According to PBEsol, HfZrRuN3 [#156] has an elastic constant C33 of 433.5 GPa, an elastic constant C44 of 189.5 GPa, a Drude plasma energy (mean over directions) of 4.870 eV, a Drude plasma energy (in the basal plane) of 4.576 eV, a Drude plasma energy (along c) of 5.410 eV and a resistivity times mean free path, ρλ (mean over directions) of 12.36 10⁻¹⁶ Ω m².

At the MACE-MPA-0 (machine-learned potential) level, cubic cesium sodium iron chloride (+0.75% shear strain between [001] and [110]) shows a lowest optical phonon at the zone centre (negative if imaginary) of 32.39 cm⁻¹.